r2SCAN+rVV10 run on tetragonal Y5Te4Se [I4/mmm, tetragonal] finished: DOS at the Fermi level (SOC included) = 0.46 per eV per atom
r²SCAN run on Hf2Co2Ir2ZnAl [P-4m2] finished: DOS at the Fermi level (SOC included) = 0.27 per eV per atom, SOC-corrected cohesive energy = 5.60 eV per atom
r²SCAN run on orthorhombic La2PdSn [Amm2, orthorhombic] finished: DOS at the Fermi level (SOC included) = 0.41 per eV per atom
r²SCAN run on hexagonal CaInSn [P6_3/mmc, hexagonal] finished: DOS at the Fermi level (SOC included) = 0.11 per eV per atom
r²SCAN run on orthorhombic CaMgSn5 [Cmmm, orthorhombic] finished: DOS at the Fermi level (SOC included) = 0.45 per eV per atom
r²SCAN run on Y2PtGe2 [P4/mbm] finished: DOS at the Fermi level (SOC included) = 0.42 per eV per atom
r²SCAN run on trigonal Ti10Sn6B [P-31m, trigonal] finished: DOS at the Fermi level (SOC included) = 0.73 per eV per atom
r²SCAN run on tetragonal NbFeRhIr [I-4m2, tetragonal] finished: DOS at the Fermi level (SOC included) = 0.46 per eV per atom, SOC-corrected cohesive energy = 6.07 eV per atom
r²SCAN run on rhombohedral Sr2CaPt9 [R-3m, rhombohedral] finished: DOS at the Fermi level (SOC included) = 0.58 per eV per atom
r²SCAN run on HfCu6Zn6 [Immm] finished: DOS at the Fermi level (SOC included) = 0.43 per eV per atom, SOC-corrected cohesive energy = 3.07 eV per atom
r²SCAN run on tetragonal YPtCuSi2 [P4/nmm, tetragonal] finished: DOS at the Fermi level (SOC included) = 0.30 per eV per atom, SOC-corrected cohesive energy = 5.38 eV per atom
r²SCAN run on rhombohedral Li3Np3TiS8 [R-3m, rhombohedral] finished: DOS at the Fermi level (SOC included) = 0.13 per eV per atom
r²SCAN run on RbNaHg4 [P6/mmm] finished: DOS at the Fermi level (SOC included) = 0.47 per eV per atom
r²SCAN run on orthorhombic Cr2Pd6Pt [Fmmm, orthorhombic] finished: DOS at the Fermi level (SOC included) = 1.08 per eV per atom
r2SCAN+rVV10 run on Rb2AuCdO [P21/m] finished: DOS at the Fermi level (SOC included) = 0.21 per eV per atom
r2SCAN+rVV10 run on CrSnSe3 [P21/m] finished: DOS at the Fermi level (SOC included) = 0.17 per eV per atom
r²SCAN run on tetragonal Pd9Bi2Sb [P4/mmm, tetragonal] finished: DOS at the Fermi level (SOC included) = 0.84 per eV per atom
r2SCAN+rVV10 run on orthorhombic Tl2PdSe2 [Pbam, orthorhombic] finished: DOS at the Fermi level (SOC included) = 0.12 per eV per atom
r²SCAN run on tetragonal Mg5AgAu4 [P4/mmm, tetragonal] finished: DOS at the Fermi level (SOC included) = 0.28 per eV per atom
r²SCAN run on tetragonal Sr2Ir4InGe3 [P-4m2, tetragonal] finished: DOS at the Fermi level (SOC included) = 0.42 per eV per atom
r2SCAN+rVV10 run on LaAuSb [P63/mmc] finished: DOS at the Fermi level (SOC included) = 0.04 per eV per atom
r2SCAN+rVV10 run on rhombohedral Sr2IrSi [R3m, rhombohedral] finished: DOS at the Fermi level (SOC included) = 0.70 per eV per atom
r²SCAN run on monoclinic Pd7Pt5 [C2/m, monoclinic] finished: DOS at the Fermi level (SOC included) = 1.32 per eV per atom
r²SCAN run on Ni8In2Bi [P4/mmm] finished: DOS at the Fermi level (SOC included) = 0.64 per eV per atom
r²SCAN run on cubic HfCuAgZn [F-43m, cubic] finished: DOS at the Fermi level (SOC included) = 0.34 per eV per atom
r²SCAN run on orthorhombic Ta4Mn3Co [Pmmm, orthorhombic] finished: DOS at the Fermi level (SOC included) = 0.28 per eV per atom, SOC-corrected cohesive energy = 5.70 eV per atom
r²SCAN run on cubic Co7Ir [Fm-3m, cubic] finished: DOS at the Fermi level (SOC included) = 0.69 per eV per atom, SOC-corrected cohesive energy = 4.84 eV per atom
r²SCAN run on monoclinic Ti4TaIn [C2/m, monoclinic] finished: DOS at the Fermi level (SOC included) = 1.03 per eV per atom
r²SCAN run on tetragonal Mg3Ga12Sn [P4/mmm, tetragonal] finished: DOS at the Fermi level (SOC included) = 0.35 per eV per atom
r²SCAN run on tetragonal Mn2Th3N6 [I4/mmm, tetragonal] finished: DOS at the Fermi level (SOC included) = 0.02 per eV per atom
r²SCAN run on tetragonal AgPdTe [P4/nmm, tetragonal] finished: DOS at the Fermi level (SOC included) = 0.48 per eV per atom
r²SCAN run on orthorhombic NbCuSn [Pnma, orthorhombic] finished: DOS at the Fermi level (SOC included) = 0.10 per eV per atom